DFT results

Task: estimate the TASK result for half-Heusler MgNiBi (remark: not checked against measurements).
Answer: ballistic conductance per unit area across the (001) plane 0.668 ×10¹⁵ S/m², ballistic conductance per unit area across the (110) plane 0.658 ×10¹⁵ S/m², ballistic conductance per unit area across the (111) plane 0.685 ×10¹⁵ S/m² and direction-averaged specific Sharvin conductance 0.671 ×10¹⁵ S/m²

Q: What does r2SCAN+rVV10 give for SiH2Cl2 adsorbed on the hydroxylated (0001) surface of α-Al2O3, with 15.3 bridging OH groups per nm² (associative (non-dissociative) adsorption at 0.73 nm⁻²) (remark: a bond of the surface opens)?
A: The adsorption-induced deformation energy of the surface is 1.17 eV, the energy cost of distorting the adsorbate from its free geometry to its adsorbed geometry is 3.02 eV, the interaction energy of the deformed adsorbate and surface is -4.76 eV, the Ec^nl contribution to E_ads is -0.33 eV, the ΔZPE_ads is 0.06 eV and the largest harmonic wavenumber of the adsorbed species is 2269 1/cm.

Q: What does optB88-vdW//rev-vdW-DF2 give for the reaction Al(CH3)2(Cp)* → Al(CH3)(Cp)* + CH3* on Al-terminated θ-CuAl2(001) (remark: the same calculation in rev-vdW-DF2 missed its lab check)?
A: The forward barrier Ea,fwd, referenced to the adsorbed reactant is 0.07 eV and the TS energy vs. gas-phase reactant is -0.94 eV.

Task: estimate the vdW-DF2 result for In(NMe2)3 adsorbed on bare Cu(111) (coverage 0.67 per nm², intact) (remark: the same calculation in r2SCAN+rVV10 missed its lab check; counts from the monomer, though the vapour can be largely dimers).
Answer: adsorbate binding energy Eb (more negative = stronger binding) -1.88 eV

Q: What does ωB97M(2) with measured sublimation enthalpies give for the reaction Rh(cod)Cp(g) + 13/4 chd(g) → Rh(s) + 65/12 C6H6(g) + 21/4 H2(g) (chd: 1,3-cyclohexadiene, cod: 1,5-cyclooctadiene) (remark: the same calculation in ωB97M-V missed its lab check)?
A: The ΔH_298K for the reaction is -0.78 eV.

Q: What does CCSD(T)//ωB97X-D3(BJ) give for the gas-phase dissociative electron attachment e⁻ + Si(allyl)F3 → SiF3⁻ + allyl (remark: not checked against measurements)?
A: The 0 K thermochemical threshold energy is 1.26 eV.

Q: What does r2SCAN+rVV10//rev-vdW-DF2 give for an adlayer of NO on the Al-terminated (110) surface of Al3Ti (surface cell area 1.4 nm²) (remark: not checked against measurements)?
A: The average E_ads at 0.7 adsorbates/nm², negative for exothermic adsorption is -3.02 eV.

Task: estimate the r2SCAN+rVV10 result for one triplet O2 molecule in densified vitreous SiO2 (at rest in the lowest-energy site of one cell, centered 2.47 Å from the nearest atom of the pristine glass, shortest O–O contact 2.65 Å) (remark: the glass is a bond-switching model; the search can miss sites where the gas takes an electron or reacts).
Answer: net Bader charge on the molecule -0.04 e, spin population on the molecule normalised to that of the free molecule 0.98, separation of the bonded atoms in the molecule 1.224 Å, max. glass-atom displacement 0.19 Å and strain energy stored in the glass 0.08 eV